Simulation summary

- YAgSn (P63mc, hexagonal), crystal structure from r2SCAN: HSE06 Sharvin conductance per unit area through the (0001) plane 0.0579 ×10¹⁵ S/m², Sharvin conductance per unit area through the (10-10) plane 0.0955 ×10¹⁵ S/m², Sharvin conductance per unit area through the (11-20) plane 0.0978 ×10¹⁵ S/m², Sharvin conductance per unit area through the (10-11) plane 0.0893 ×10¹⁵ S/m²
- dissociation of adsorbed Ni(NO) into adsorbed Ni and adsorbed NO on the Si-terminated NiSi2(111) surface: harmonic transition-state theory on optB88-vdW//rev-vdW-DF2 (remark: the same calculation in rev-vdW-DF2 missed its lab check on barriers) decadic logarithm of the forward rate coefficient in s⁻¹ at 200 °C 7.6, decadic logarithm of the forward rate coefficient in s⁻¹ at 300 °C 8.2, decadic logarithm of the forward rate coefficient in s⁻¹ at 400 °C 8.7
- a-InGaZnO4 model prepared by cooling at 270 K/ps, O atom (neighbours Ga at 1.82 Å (which has 3 O), Ga at 1.83 Å (4 O), Zn at 2.02 Å (5 O); 2.79 Å from the defect) at an O vacancy (charge +1; the missing O was bonded to 1 Ga and 2 Zn; nearest metals Ga at 1.6 Å, Zn at 2.0 Å, Zn at 2.4 Å, Ga at 2.7 Å and Ga at 2.7 Å): r2SCAN (remark: a learned potential made the glass; this form is never the stable one in HSE06) local s spin magnetization inside the PAW sphere 0.007 electrons, on-site p spin magnetisation within the PAW radius 0.040 electrons
- Pt3Bi2S2 (I213, cubic), crystal structure from r2SCAN: PBEsol + Boltzmann transport with a constant mean free path (remark: the same calculation in r2SCAN missed its lab check) n_H(295 K) from the magnitude of the mean Hall coefficient 3.12 ×10²² cm⁻³, Hall mobility at 295 K divided by the mean free path in nm 0.550 cm²/Vs
- gas-phase dissociative electron attachment e⁻ + ZnEt(NiPr2) → Zn(NiPr2) + C2H5⁻: B2GP-PLYP-D3(BJ)//ωB97X-D3(BJ) (remark: not checked against measurements) thermochemical threshold at 0 K 3.30 eV
- polar orthorhombic (Pca21) Hf0.5Zr0.5O2 with Ca on 3.12% of the cation sites and compensating vacancies on 1.56% of the O sites, (111) film at +1% biaxial strain, one quasi-random Zr16Hf15CaO63 cell, uniform polarization reversal with oxygen crossing the cation planes, through Pbcm: r2SCAN (remark: not checked against measurements) energy barrier to polarisation reversal, ΔE_b 164.6 meV per formula unit, ΔE(reversed − initial), same dopant site occupancy 0.0 meV per formula unit, spontaneous polarization P_s (half the switched charge along c) 68.6 μC/cm2
- freestanding anatase (I41/amd) TiO2 (112) slab with 8 cation layers, uncovered surfaces: one-shot HSE06 on r2SCAN+rVV10 orbitals and geometries (remark: not checked against measurements; one-shot gaps come out too wide in this compound; the k-mesh can miss a band edge) electron affinity E_vac − E_C (avg. of both sides) 4.71 eV, calculated energy band gap (counting any surface states) 4.15 eV
- SiO2(101) (α-cristobalite, 4.9 single silanols/nm²), band of the O-H stretch of OH bonded to Hf (the higher in wavenumber of 2 such; one mode per cell) at the reacting site after the step Hf-O-H* + SiCl4 → Hf-O-SiCl3* + HCl (earlier: HfCl4 binds at O-H and loses Cl as HCl, then H2O replaces the grafted group's Cl with OH, releasing HCl (three times)), cell area 1.6 nm²: PBEsol (remark: the product may have lower forms) bond length averaged over the stretching bonds 0.969 Å
- reaction Al(CH3)3* → Al(CH3)2* + CH3* on Al/Sc-terminated Al3Sc(111) precovered with 8.6 Cl per nm², surface cell area 1.16 nm²: harmonic transition-state theory on RPBE//rev-vdW-DF2 (remark: may be too fast, as any rise to the separated fragments isn't counted) common logarithm of the reaction probability per surface collision from the gas phase at 300 °C, layer blocking not included -26.2
- a-Ga-Zn-O (cation ratio Ga:Zn = 1:5), Zn atom (neighbours O at 1.96, 2.02 and 2.15 Å; H at 1.62 Å; nearest metal Zn at 2.81 Å; 1.62 Å from the defect) at interstitial H (charge -1; as H on metal; nearest metals Zn at 1.6 Å, Zn at 1.7 Å, Zn at 2.2 Å, Zn at 2.8 Å and Zn at 3.2 Å): LAK ΔSCF on r2SCAN geometries (remark: not checked against measurements; a learned potential made the glass; usually not the lowest form at this charge; includes a lasting rearrangement of the glass; without the cell's charged background, about 0.2 eV higher per unit of positive charge) E_B(Zn 2p) − ⟨E_B(Zn 2p, defect-free film)⟩ 0.49 eV
- aqueous conversion of [Ca(HPO4)(H2O)7] (square antiprismatic, singlet, ligand bound by 1 phosphoryl O, protonated at phosphoryl O) to [Ca(HPO4)(H2O)6] (capped octahedral, singlet, ligand bound by 1 phosphoryl O, protonated at phosphoryl O), balanced by liquid water; ligand, in any protonation state: phosphate: ωB97M-V/SMD//B3LYP-D4 with 12 explicit outer waters and a learned potential's vibrations (remark: not checked against measurements; unsure by about 10 kJ/mol) standard Gibbs energy change at 25 °C 26.0 kJ/mol
- antiparallel bilayer of PtSe2 with its upper layer shifted 1/6 of the cell's long diagonal from AbC CbA stacking, under a vertical pressure of 2 GPa, sites lettered from the bottom, anions in capitals, AbC AcB is at 1/3: r2SCAN+rVV10 (remark: not checked against measurements) enthalpy difference ΔH with respect to the AbC AcB stacking order 146.28 meV per unit cell, vertical separation between the closest atomic planes of neighboring layers 3.191 Å, electrostatic potential step Δφ across the slab (vacuum above minus below) 20.3 mV
- Na single atom on defective free-standing 1H-WS2 monolayer with a four-atom vacancy (1 W + 3 neighbouring S) cut from the upper side, saddle-point geometry for through-sheet diffusion: r2SCAN+rVV10 sheet deformation energy 1.45 eV
- TiN (Fm-3m, cubic), under uniaxial tension along [110], all other stress components relaxed: r2SCAN (remark: not checked against measurements; in r2SCAN an instability sets in before the peak) engineering strain corresponding to the ideal tensile strength 35 %
- iPrOH adsorbed on Si0.5Ge0.5(100), with OH on each dimer's Si and H on its Ge, on alternate sides of the row, coverage 0.82 per nm², intact: RPBE-D3//r2SCAN+rVV10 (remark: not checked against measurements; one random arrangement of the alloy) adsorption energy E_ads (negative = exothermic) -0.68 eV
- Si–O bond rupture in the Si(NH2)3-OSiH3 cluster model of silicon oxynitride on acid hydrolysis by H3O⁺ in aqueous medium, plus 3 explicit H2O, etchant conc. 1 M, proceeding associatively: ωB97M-V/C-PCM//B3LYP-D4 (remark: this method missed its lab check; the change with temperature is unreliable; probably overstates the barrier, as another protonated group would leave first) lg(k/s⁻¹) per bond from Eyring theory at 80 °C and c(etchant) = 1 mol/L -3.1, lg(k/s⁻¹) per bond from Eyring theory at 160 °C and c(etchant) = 1 mol/L -0.3